Simulation summary

- Sc2AsS [R-3m, rhombohedral]: DFT (r2SCAN) resistivity times mean free path, ρλ (in the basal plane) 14.45 10⁻¹⁶ Ω m², resistivity times mean free path, ρλ (along c) 13.55 10⁻¹⁶ Ω m²
- TaMoGa [I4mm, tetragonal]: DFT (r2SCAN) resistivity times mean free path, ρλ (in the basal plane) 31.07 10⁻¹⁶ Ω m², resistivity times mean free path, ρλ (along c) 21.41 10⁻¹⁶ Ω m²
- PdAuMg [I4mm]: DFT (r2SCAN) resistivity times mean free path, ρλ (in the basal plane) 12.13 10⁻¹⁶ Ω m², resistivity times mean free path, ρλ (along c) 10.04 10⁻¹⁶ Ω m²
- HfIrCu2 [P4/mmm, tetragonal]: DFT (r2SCAN) resistivity times mean free path, ρλ (in the basal plane) 7.754 10⁻¹⁶ Ω m², resistivity times mean free path, ρλ (along c) 22.17 10⁻¹⁶ Ω m²
- ZnRh3 [I4/mmm, tetragonal]: DFT (r2SCAN) resistivity times mean free path, ρλ (in the basal plane) 10.22 10⁻¹⁶ Ω m², resistivity times mean free path, ρλ (along c) 14.09 10⁻¹⁶ Ω m²
- BaPt3Si2 [P6/mmm, hexagonal]: DFT-PBEsol resistivity times mean free path, ρλ (in the basal plane) 15.13 10⁻¹⁶ Ω m², resistivity times mean free path, ρλ (along c) 7.731 10⁻¹⁶ Ω m², Poisson's ratio (Hill average) 0.409
- PtGa [P6_3/mmc, hexagonal], at the lattice parameters of PtSn: DFT (r2SCAN) resistivity times mean free path, ρλ (in the basal plane) 11.60 10⁻¹⁶ Ω m², resistivity times mean free path, ρλ (along c) 19.39 10⁻¹⁶ Ω m²
- TiZn2Ga [P4/mmm, tetragonal]: DFT (r2SCAN) resistivity times mean free path, ρλ (in the basal plane) 13.46 10⁻¹⁶ Ω m², resistivity times mean free path, ρλ (along c) 17.58 10⁻¹⁶ Ω m²